Crystal & Space group & System & Functional & Remark & Result \\
\hline
zinc-blende GaSb & F-43m & Ba on Ga's site & hybrid DFT (HSE06) & an unsure finite-size correction; not converged with the cell's size; a charge may not be stable; not checked against measurements & zero phonon line (electron capture at charge 0) 0.60 eV \\
diamond cubic Si & - & (Ge_{Si}–Zn_{Si}) defect complex, M_tot = 1 μ_B at q = -1, M_tot = 0 μ_B at q = -2 & HISS & - & mass-weighted displacement ΔQ between the charge states (-1/-2) 1.66 amu^½ Å; largest displacement of an atom between the charge states (-1/-2) 0.12 Å \\
Sr adatom on a free-standing 1T-PtS2 monolayer containing a single top-layer S vacancy & - & - & HSE06+rVV10 on r²SCAN+rVV10 geometries & not checked against measurements; assumes that the spin changes freely & barrier to pass through the sheet from where it lands (from above) 2.92 eV; barrier to pass through the sheet from where it lands (from below) 2.95 eV \\
platinum silicide Pt2Si & I4/mmm & free-standing (112) slab, 1.22 nm thick,, 6-layer slab at 300 K, current in the [1-10] direction & RPBE on rescaled r²SCAN geometries & not checked against measurements & ballistic conductance per width 6.40 G₀/nm; ballistic conductance per cross-sectional area 0.401 ×10¹⁵ S/m²; ratio to the bulk's ballistic conductance per area 0.753; ratio to the bulk's conductivity (at the same constant relaxation time) 0.474 \\
hafnium oxide HfO2 & Pca21 & (Mg_{Hf}–Si_{Hf}) defect complex, charge -3, spin 1/2, about C1 symmetry, nucleus: O with 1 Si at 1.67 Å, 1 Mg at 2.11 Å and 1 Hf at 2.14 Å, 1.67 Å from the atom with the most spin & hybrid DFT (HSE06) & the electron may be partly the host's own & principal ¹⁷O hyperfine value (smallest in size) -32.5 MHz; principal ¹⁷O hyperfine value (middle in size) -33.4 MHz; principal ¹⁷O hyperfine value (largest in size) -63.1 MHz; core-polarization part of the isotropic ¹⁷O hyperfine coupling 7.22 MHz \\
4H-SiC & - & (Be_{Si}–H_{i}) defect complex, most favourable atomic arrangement for each defect charge & DFT (r2SCAN) & not checked against measurements & relaxation volume (charge -1, Fermi level at the valence band top) 2.8 Å³; relaxation volume (charge -1, Fermi level at the conduction band bottom) 2.4 Å³; slope of the formation energy with tensile biaxial strain in the (001) plane (charge -1, Fermi level at the valence band top) 38 meV/%; slope of the formation energy with tensile strain under uniaxial stress along [100] (charge -1, Fermi level at the valence band top) 15 meV/% \\
WF6 adsorbed on GaN(10-10), with one F on each top Ga and one H on each top N & - & coverage 1.01 per nm², intact & r²SCAN+rVV10 & not checked against measurements & adsorption energy (negative if bound) -0.50 eV \\
hafnium zirconium oxide HfZrO4 & Pc & (C_{O}–La_{Zr}) defect complex, atomically ordered alloy, global-minimum geometry for each charge state q & hybrid DFT (HSE06) & the supercell may bias an open shell's anisotropy; a charge isn't stable at this strain; not checked against measurements & change in formation energy at +2% biaxial strain in the (001) plane (charge 0) -448 meV; change in formation energy at +1% strain under uniaxial stress along [100] (charge 0) -95 meV \\
wurtzite AlN & P63mc & (Ge_{Al}–V_{N}) defect complex, M_tot = 1 μ_B at q = +1, M_tot = 0 μ_B at q = 0 & HISS & this method missed its lab check & transition level above valence band (+1/0) 3.98 eV; transition level below conduction band (+1/0) 2.64 eV \\
interstitial Pd in amorphous Zr41Si11N48 & - & geometry-optimized from the largest cavities, site average & RPBE on r²SCAN geometries & not checked against measurements; a learned potential made the glass & solution energy (against bulk Pd) -0.01 eV \\
iridium silicide IrSi & Pnma & decohesion between adjacent (100) planes, MnP structure, setting with c > a > b, interlayer spacing 0.76 Å at the cut, Si termination on both surfaces & DFT (r2SCAN) & - & traction (at a rigid opening of 1.05 Å) 30.8 GPa; traction (at a rigid opening of 1.4 Å) 19.0 GPa; traction (at a rigid opening of 1.9 Å) 8.25 GPa; traction (at a rigid opening of 2.6 Å) 2.68 GPa; traction (at a rigid opening of 3.6 Å) 0.66 GPa \\
GB diffusion of Y in the Σ5 (210)[001] symmetric tilt GB of fcc Rh & - & - & DFT (r2SCAN) & this method missed its lab check; may depend on the cell's width & activation energy including any defect formation (along [1-20]) 3.67 eV; activation energy in the easiest direction minus the bulk's -0.38 eV; activation energy in the easiest direction minus the bulk's, plus the segregation energy -2.40 eV \\
vacancy-compensated La-doped Pca2₁ ZrO2, La on 6.25% of cation sites and vacancies on 1.56% of O sites & - & ε = -2% (biaxial), (111) film, Zr30La2O63 SQS supercell, uniform P reversal, spacer and polar layers trading places & r²SCAN+rVV10 & this method missed its lab check; real films switch at far lower fields & intrinsic coercive field from the path's steepest slope (forward) 5.9 MV/cm; intrinsic coercive field from the path's steepest slope (backward) 2.8 MV/cm \\
monoclinic P21/c ZrO2 with uncompensated V_O on 1.56% of the O sites & - & constrained to polar-phase (111) (ε_biaxial = +2%), own most stable orientation, Zr32O63 per cell & DFT (r2SCAN) & not checked against measurements & energy relative to the polar Pca21 film -13.7 meV per formula unit \\
gaseous SiMe(OEt) & - & name: ethoxo(methyl)silicon & binary-encounter-Bethe (BEB) theory on G0W0 levels//ωB97X-D3(BJ) & not checked against measurements & electron energy at the peak of the ionization cross section 71 eV \\
O vacancy with added H near the SiO2/Si(001) interface & - & distance from interface 1 into the amorphous SiO2: 1.1 Å & hybrid DFT (HSE06) & one site in one model; this method missed its lab check & isotropic Si-29 hyperfine coupling of the atom with the most spin (charge state 0) -939.8 MHz \\
Ni-Al compound NiAl & Pm-3m & Ti randomly substituted for Al, concentration 6% on the aluminum sublattice, 2.8 per 100 sites overall & r²SCAN on PBEsol geometries & - & rough share of the projected density of states at the Fermi level (on Ni) 86 %; rough share of the projected density of states at the Fermi level (on Al) 7 %; rough share of the projected density of states at the Fermi level (on Ti) 6 % \\
H_i in a-In-Al-Zn-O (In:Al:Zn = 3:1:2) & - & simulation cell of 154 atoms, sample ID 1 & r²SCAN + transition-state theory & a learned potential made the glass; the activation energy is too high, to judge by measurements on In-Ga-Zn oxides & activation energy of the defect's diffusivity (charge +1, 100 to 400 °C) 1.27 eV; log10 of the diffusivity's Arrhenius prefactor in cm²/s (charge +1, 100 to 400 °C) -1.3 \\
isolated Au adatom at the A-type step (square microfacet) of Mg(0001) & - & - & r²SCAN+rVV10 & the adatom is metastable, as it's lower once it enters or rearranges the surface & distance to the nearest Mg atom (at the step's foot) 2.60 Å; magnitude of its Hirshfeld spin moment (at the step's foot) 0.00 μB \\
vacancy-compensated Ga-doped Hf0.75Zr0.25O2 (monoclinic, P21/c) with 6.25% Ga on cation sites and 1.56% vacancies on O sites & - & unstressed, disorder represented by a single Hf23Zr7Ga2O63 quasirandom cell & r²SCAN+rVV10 & not checked against measurements & energy relative to the polar Pca21 phase -38.8 meV per formula unit \\
bare Ir(111) & - & band of the symmetric Co-C stretch of CH bonded to two C and Co (one mode per cell) at the reacting site after the step CoCp(CO)2 → Co(C5H5)(CO)* + CO*, 1.0 nm² cell & DFT (PBEsol) & not checked against measurements; the product may have lower forms & infrared intensity (per cell, field normal to the surface) 1.1 km/mol \\
unsupported (-111) nanosheet comprising 6 cationic layers of m-ZrO2 (P21/c) & - & 2 H2O adsorbed per face, 2 La for Zr and 1 O vacancy per 44 Å² cell, dopants in the outermost cation layer & r²SCAN+rVV10 & not checked against measurements; includes a lasting rearrangement of the host; sensitive to the arrangement of H; the k-mesh can miss a band edge & ionisation energy (face near the dopants) 6.29 eV; ionisation energy (far face) 6.62 eV; electron affinity (face near the dopants) 2.08 eV; electron affinity (far face) 2.42 eV; calculated band gap (counting any surface states) 4.21 eV \\
gaseous MoOFCl & - & name: chlorofluorooxomolybdenum & G0W0@ωB97X-D3(BJ)//ωB97X-D3(BJ) & not checked against measurements & binding energy of occupied level 1 (counted from the highest, with levels of like energy grouped) 9.8 eV; binding energy of occupied level 2 (counted from the highest, with levels of like energy grouped) 10.2 eV; binding energy of occupied level 3 (counted from the highest, with levels of like energy grouped) 12.2 eV; binding energy of occupied level 4 (counted from the highest, with levels of like energy grouped) 12.3 eV; binding energy of occupied level 5 (counted from the highest, with levels of like energy grouped) 12.9 eV; binding energy of occupied level 6 (counted from the highest, with levels of like energy grouped) 13.1 eV \\
product complex (PC) for the ligand exchange MoF6(g) + Ga(CH3)3(g) → Mo(CH3)F5(g) + Ga(CH3)2F(g) & - & singlet state & PW6B95-D3(BJ)//ωB97X-D3(BJ) & not checked against measurements & enthalpy at 298 K relative to the separated reactants -122.7 kJ/mol \\